Simulation summary

| compound | space group | case | theory | result |
|---|---|---|---|---|
| ZnMg<sub>2</sub>CaF<sub>8</sub> | Cmmm | at 300 kelvin | r2SCAN | κ<sub>L</sub> 6.3 W/m·K; lattice thermal conductivity κ<sub>pure</sub> of isotopically pure material 6.4 W/m·K; κ<sub>ph</sub> with boundary scattering for 100 nm grains 5.2 W/m·K; thermal diffusivity of the lattice 2.2 mm²/s; isochoric heat capacity per unit volume 2.86 MJ/(m³ K); heat-capacity-weighted relative anharmonic linewidth (% of phonon frequency) 3.0 |
| Ti<sub>3</sub>Si | P4<sub>2</sub>/n | - | r2SCAN | ω<sub>max</sub> 401 cm-1; average phonon frequency 235 cm-1; Debye characteristic temperature from the first moment of the phonon spectrum 451 K; max. phononic bandgap width 61 cm-1; ZPVE 43.7 meV atom⁻¹; c<sub>V</sub>(298 K) 0.517 J/g·K |
| Ti<sub>2</sub>HfS<sub>6</sub> | P-31m | - | r2SCAN+rVV10 | Hf RMS displacement per axis at 0 K 0.036 Å; Ti RMS displacement per axis at 0 K 0.051 Å; S RMS displacement per axis at 0 K 0.049 Å |
| TiCoBa<sub>2</sub>O<sub>6</sub> | C2/m | - | r2SCAN+U | ω<sub>max</sub> 786 cm-1; average phonon frequency 310 cm-1; Debye characteristic temperature from the first moment of the phonon spectrum 596 K; max. phononic bandgap width 0 cm-1; ZPVE 57.7 meV atom⁻¹; c<sub>V</sub>(298 K) 0.422 J/g·K |